First-principles data

formula & symmetry & theory & result \\
\hline
RuCuAl$_{4}$ & I422 & PET-OMAD-S (machine-learned potential) & lowest optical phonon at the zone centre (negative if imaginary) 142.4 cm⁻¹ \\
ScGaO$_{3}$ & C2/m & DFT-PBEsol & lowest optical phonon at the zone centre (negative if imaginary) 88.56 cm⁻¹; mean electronic relative permittivity 4.179; long-wavelength refractive index (mean over directions) 2.044 \\
Ni$_{2}$Cu$_{3}$ & C2/m & SevenNet-l3i5 (machine-learned potential) & lowest optical phonon at the zone centre (negative if imaginary) 126.4 cm⁻¹ \\
Sb4Te5Se & Cm & SevenNet-0 (machine-learned potential) & lowest optical phonon at the zone centre (negative if imaginary) 28.74 cm⁻¹ \\
In$_{5}$P$_{4}$As & Imm2 & DFT-PBE & lowest optical phonon at the zone centre (negative if imaginary) 48.07 cm⁻¹ \\
Ga$_{3}$Al$_{2}$As$_{4}$Sb & R3m & PET-MAD-S 1.6 (machine-learned potential) & lowest optical phonon at the zone centre (negative if imaginary) 43.60 cm⁻¹ \\
FePtNi & P3m1 & EAM (force field) & lowest optical phonon at the zone centre (negative if imaginary) 74.37 cm⁻¹ \\
YScIn2N4 & C2/m & DFT-PBE & lowest optical phonon at the zone centre (negative if imaginary) 110.6 cm⁻¹ \\
RhCo & P$\bar{6}$m2 & DFT-PBE & lowest optical phonon at the zone centre (negative if imaginary) 148.4 cm⁻¹ \\
Pb$_{5}$S$_{4}$Se & I4/mmm & DFT (LDA) & lowest optical phonon at the zone centre (negative if imaginary) 27.39 cm⁻¹ \\
CoAgAl$_{2}$ & P4/mmm & PET-OMat-S (machine-learned potential) & lowest optical phonon at the zone centre (negative if imaginary) 81.33 cm⁻¹ \\
GeSi$_{2}$C$_{2}$Sn & I$\bar{4}$m2 & DFT-PBEsol & lowest optical phonon at the zone centre (negative if imaginary) 117.7 cm⁻¹ \\